Simulation summary

CaTiF₆ (space group Fm3̄m)
functional: MS0
formation energy: -3.72 eV per atom